We ran PET-OMat-S (machine-learned potential) on Cd2Mg3S4Te (R3m) and found that its C44 is 16.51 GPa, its Poisson's ratio from the Hill-averaged bulk and shear moduli is 0.340, its aggregate compressional wave velocity V_P is 4.499 km s⁻¹, its transverse elastic wave velocity in the polycrystal is 2.217 km s⁻¹ and its θ_D from elastic constants is 249.7 K.
When Ba2InO6Sb (P4/mmm) is calculated with PBE+D3(BJ), the C44 is 66.05 GPa, the Poisson's ratio from the Hill-averaged bulk and shear moduli is 0.234, the aggregate compressional wave velocity V_P is 5.748 km s⁻¹, the transverse elastic wave velocity in the polycrystal is 3.388 km s⁻¹ and the θ_D from elastic constants is 453.1 K.